Simulation summary

1. magnesium vanadium oxide (Mg₂V₃O₈) [P6₃mc]: r²SCAN+U enthalpy of formation -2.64 eV/atom